Simulation summary

Compound; Symmetry; Case; Method; Change in relaxation volume upon pair formation [Å³]; Maximum host-atom displacement [Å]; net Bader charge of fluorine, the lower of its 2 different values [e]; net Bader charge of fluorine, the higher of its 2 different values [e]; Minimum F–Ru separation (smallest of its 2 different values) [Å]; d_min(F–Ru), higher of 2 distinct values [Å]
Ru; P63/mmc, No. 194; pair of off-center substitutional F atoms on Ru sites, 96-atom supercell, F–F distance 2.34 Å, site separation 2.65 Å, no common host neighbours, the two F coordinated by 2 and 3 Ru; r2SCAN meta-GGA; -1.0; 0.08; -0.68; -0.67; 2.11; 2.13